crystal & case & functional & remark & Ga 1s binding energy shift in the initial-state approximation, relative to the Ga mean in the pristine film [eV] & Ga 1s BE shift (initial state only, same atom, defective minus pristine) [eV] \\
\hline
In-Ga-O in the amorphous phase (In:Ga at. ratio 1:2) & Ga atom (neighbours O at 1.86, 1.86, 1.87 and 1.98 Å; H at 1.81 Å; nearest metal In at 2.97 Å; 1.81 Å from the defect) at interstitial H (charge -1; as H on metal; nearest metals Ga at 1.8 Å, In at 1.9 Å, In at 2.7 Å, Ga at 2.9 Å and Ga at 3.4 Å) & r2SCAN meta-GGA & not checked against measurements; a learned potential made the glass; usually not the lowest form at this charge; without the cell's charged background, about 0.2 eV higher per unit of positive charge; with the core hole its sign may differ & -0.42 & -0.13 \\